First-principles data

Crystal	Space group	System	Theory	Remark	out-of-plane strain ε⊥ for the (001) orientation [%]
MnRh2In	P4/mmm	+1% biaxial strain in the (001) plane	DFT (r2SCAN)	-	-0.993
La2Cu3ZnSn4	#115	+0.75% (001) biaxial strain	DFT (r2SCAN)	-	-0.712
L10 CoPt	-	-0.75% (001) biaxial strain	DFT (PBEsol)	-	0.771
C6N6O3	#4	+2.25% (001) biaxial strain	r2SCAN+D3(BJ)	doubtful: the cell may not be fully relaxed	-2.101
Ag2CoSnS4	I-4	-1% biaxial strain in the (001) plane	DFT (r2SCAN)	-	1.503
Sn2Si5C	#82	+1.2% (001) biaxial strain	DFT (r2SCAN)	-	-1.078
WPd2Pt	#139	+3% (001) biaxial strain	DFT (r2SCAN)	-	-3.418
Fe6Ga2N	#123	+0.8% (001) biaxial strain	DFT (PBEsol)	-	-1.190
PtPd2Au	#123	+3% (001) biaxial strain	DFT (r2SCAN)	-	-4.636
MnAu4Mg3	#139	+2.25% (001) biaxial strain	DFT (PBEsol)	-	-3.302
CoAg2Cu2	I4/mmm	+1% biaxial strain in the (001) plane	DFT (PBEsol)	-	-1.706
Sc2BC2	#139	-0.75% (001) biaxial strain	DFT (PBEsol)	-	0.133
NbMo8	I4/mmm	+1% biaxial strain in the (001) plane	DFT (r2SCAN)	-	-0.647
HfTiIr4Zn2	#119	-0.8% (001) biaxial strain	DFT (r2SCAN)	-	1.513
LaCoNb2O7Br	#123	+1.5% (001) biaxial strain	DFT (r2SCAN)	-	-1.148
CeFeSi	#129	+2.25% (001) biaxial strain	DFT (PBEsol)	-	-1.487
Ba2In5Al3	#115	+1.5% (001) biaxial strain	DFT (r2SCAN)	-	-1.050
Mn2IrCo2PdGa2	#115	-1.2% (001) biaxial strain	DFT (r2SCAN)	-	1.691
WRu3CoSi5	#99	+1.2% (001) biaxial strain	DFT (r2SCAN)	-	-0.910
HgCoC4N4Se4	#82	-1.6% (001) biaxial strain	hybrid DFT (HSE06)	-	2.227
KAlSiO4	I-4	-0.5% biaxial strain in the (001) plane	hybrid DFT (HSE06)	-	0.417
Ta4FeP	#124	+1.2% (001) biaxial strain	DFT (r2SCAN)	-	-0.971
MgFePd6	#123	-1% (001) biaxial strain	DFT (PBEsol)	-	1.377
scheelite-type scandium vanadate	#88	-0.5% (001) biaxial strain	hybrid DFT (HSE06)	-	0.494
Y2Ni4AlSi3	#115	-0.8% (001) biaxial strain	DFT (r2SCAN)	-	0.852
HfAu5Zn4	#123	+2% (001) biaxial strain	DFT (r2SCAN)	-	-3.006
Ti2FeIr2CuGa2	#115	-1% (001) biaxial strain	DFT (PBEsol)	-	1.248
Sb4Ta2O11	#2	+1.5% (001) biaxial strain	DFT (r2SCAN)	-	-0.827
Y2Pt2In	#127	-1.5% (001) biaxial strain	DFT (r2SCAN)	-	1.808
InWN3	#26	+2% (001) biaxial strain	DFT (PBEsol)	-	-2.066
Ti2CrN3	I4/mmm	-1.5% biaxial strain in the (001) plane	DFT (PBEsol)	-	0.697
Nb3MoRu2	P4/mmm	-1% biaxial strain in the (001) plane	DFT (r2SCAN)	-	0.851